- InGaZnO₄ in the amorphous phase, Ga atom (bonded to 4 O; 2.98 Å from the defect) at interstitial H (charge -1; as H on metal; nearest metals Zn at 1.7 Å, Ga at 1.8 Å, Zn at 2.7 Å, Ga at 2.9 Å and Zn at 3.0 Å): r2SCAN meta-GGA (remark: not checked against measurements; a learned potential made the glass; usually not the lowest form at this charge; without the cell's charged background, about 0.2 eV higher per unit of positive charge; with the core hole its sign may differ) initial-state ΔBE(Ga 1s) vs. the Ga mean in the defect-free film -0.06 eV, initial-state gallium 1s core-electron binding energy minus that of the same atom without the defect 0.05 eV